Simulation summary

In2SSe2 (C2/m)
functional: TM
remark: doubtful
hole mass (harmonic mean over directions): 0.776 m_e

indium gallium selenide InGaSe3 (C2/m)
functional: DFT-r2SCAN
hole mass (harmonic mean over directions): 0.866 m_e

SrAsO3 (C2/m)
functional: mTASK
remark: doubtful
hole mass (harmonic mean over directions): 0.599 m_e

magnesium tin oxide MgSn3O4 (C2/m)
functional: HSEsol
remark: doubtful
hole mass (harmonic mean over directions): 0.737 m_e

TeSeO4 (Pmc2_1)
functional: rev-vdW-DF2
hole mass (harmonic mean over directions): 2.150 m_e
median energy of the optical transitions: 5.912 eV

barium yttrium oxide BaY2O4 (Fd-3m)
functional: mBJ
hole mass (harmonic mean over directions): 1.696 m_e

GeI2 (P63mc), sheet, 1 layer
functional: r²SCAN+rVV10
hole mass (harmonic mean over directions): 0.787 m_e

Rb4Na2BiAs (C2/m)
functional: DFT-r2SCAN
remark: doubtful
hole mass (harmonic mean over directions): 0.820 m_e